DFT results

Formula; Symmetry; Functional; Result
RbPdPu2S4; Cmcm; DFT-HSE06; calculated single-spin-channel band gap 2.22 eV
Li2Fe3PtO8; R-3m; r2SCAN+U; volume 10.7 Å^3/atom
Y3Ru3Ge2Si; P-62m; DFT-r2SCAN; "principal EFG component V_zz at the Y site -1.64 ×10²¹ V/m²; asymmetry parameter η of the Y EFG tensor 0.20; principal EFG component V_zz at the Ru site 7.54 ×10²¹ V/m²; asymmetry parameter η of the Ru EFG tensor 0.08; magnitude of the Ru quadrupole coupling constant 83.9 MHz; highest-frequency Ru NQR line 25.1 MHz"
Ba7Sb3O2; I4/mmm; r2SCAN+rVV10; "mean net atomic charge of Ba from Bader analysis 1.26 e; mean net atomic charge of Sb from Bader analysis -1.94 e; mean net atomic charge of O from Bader analysis -1.49 e"